Simulation summary

With HSE06 with spin–orbit coupling, we obtain for the In0.5625Al0.4375As0.125P0.25Sb0.625/In0.3125Al0.6875P0.3125Sb0.6875 heterojunction on GaSb(001) (remark: the electron barrier from the first layer into the second and hole barrier from the first layer into the second missed their lab checks) a band offset CBM(In0.3125Al0.6875P0.3125Sb0.6875) − CBM(In0.5625Al0.4375As0.125P0.25Sb0.625) of 0.311 eV.
With HSE06 with spin–orbit coupling, we obtain for the Si0.59375Ge0.28125Sn0.125/Ge heterojunction on Ge(001) (remark: the electron barrier from the first layer into the second missed its lab check) a band offset CBM(Ge) − CBM(Si0.59375Ge0.28125Sn0.125) of 0.187 eV.
Calculations on Ge/Si0.65625Ge0.25Sn0.09375 on Ge(001) with HSE06 with spin–orbit coupling (remark: the electron barrier from the first layer into the second missed its lab check) yield a band offset CBM(Si0.65625Ge0.25Sn0.09375) − CBM(Ge) of -0.303 eV.
Calculations on GaP0.75Sb0.25/Al0.625Ga0.375As on Al0.625Ga0.375As(001) with HSE06 with spin–orbit coupling (remark: the electron barrier from the first layer into the second and hole barrier from the first layer into the second missed their lab checks) yield a band offset CBM(Al0.625Ga0.375As) − CBM(GaP0.75Sb0.25) of 0.019 eV.